Computed values

1. La<sub>2</sub>BaO<sub>4</sub> in Cmcm: HISS calculated largest E<sub>g</sub> near the Fermi energy 4.649 eV, calculated energy gap between occupied and unoccupied states 4.649 eV